Calculations on In-site Ga in ZnInAlS₄ in R3m (1 in 4) with DFT-PBE yield a substitution energy of 0.32 eV.
Calculations on TaW(100) surface in Cmmm (9.6 Å film) with DFT (LDA) yield a mean distance to the nearest neighbour of 2.670 Å, a distance between the film's outermost nuclei of 7.852 Å and a shortest distance between two atoms of 2.610 Å.
With PBE+D3(BJ), we obtain for Bi substituting for Se (site 3 of 5) in Ti2ZrSSe5 in P3m1 (5% Bi) a lattice constant a of 3.558 Å, a lattice constant c of 17.70 Å, a mean distance from the doped site to its 3 nearest neighbours of 2.942 Å and a change in volume per atom of 0.905 %.
With DFT-PBE, we obtain for As substituting for Ge (site 2 of 4) in Ge4Si3C in R3m (1 in 16) a density of states within about 0.4 eV of the Fermi level of 0.118 states/eV per atom.
Calculations on the (001) surface of KNaTe in Pnma (9.4 Å film) with DFT-PBE yield an electron affinity of 1.69 eV.
Measurements on Pd (Fm-3m) find a bulk modulus of 187 GPa (fcc, 298 K, annealed). With EAM (force field), we obtain for face-centered cubic palladium a bulk modulus of 195 GPa.
With DFT-PBE, we obtain for In₃W in Fm3̄m a density of 10.09 g/cm³, a mean distance to the nearest neighbour of 3.045 Å, a lattice constant a of 7.033 Å, a mean distance from W to its 8 nearest neighbours of 3.045 Å and a mean distance from In to its 8 nearest neighbours of 3.045 Å.
Calculations on Pt₂AgCu₄Al₃(010) surface in Cm (6.3 Å film) with DFT-PBEsol (remark: doubtful: it includes the strain energy of another functional's geometry) yield a surface energy of 1.64 J/m².
Calculations on a neutral In-on-Te antisite (next to 3 Ga) in InGa3Te2Se2 in P3m1 (32-atom cell, from the pure elements) with PBE+D3 (remark: doubtful: it includes the strain energy of another functional's geometry) yield a defect formation energy of 1.81 eV.
Calculations on MoGe(101̄0) surface in P6/mmm (10.9 Å film) with DFT (LDA) (remark: doubtful: it includes the strain energy of another functional's geometry) yield a surface energy of 2.06 J/m².
With DFT-PBE, we obtain for YScGaAlN₄ in P2/m (remark: doubtful: the cell and its end members may not have kept one structure) an energy of mixing from YSc2AlN4 and YGa2AlN4 in the P2/m structure of 46.00 meV/atom.
Calculations on Ta₂WPtSi₂Ge₂ in Pm with AM05 yield a density of states within about 0.4 eV of the Fermi level of 0.609 states/eV per atom.
Calculations on the (001) surface of LiAlO2 in P41212 (4.7 Å film) with DFT-PBE yield a surface energy of 1.57 J/m².
With DFT-PBEsol, we obtain for SnGe₃(112̄0) surface in R3m (6.3 Å film, hydrogen-capped) an ionization potential of 4.60 eV.
With optB86b-vdW, we obtain for bcc molybdenum(110) surface (15.7 Å film) a density of states within about 0.2 eV of the Fermi level of 0.800 states/eV per atom.
With DFT-PBEsol, we obtain for CaF2-type platinum dialuminide a density of states within about 0.4 eV of the Fermi level of 0.390 states/eV per atom.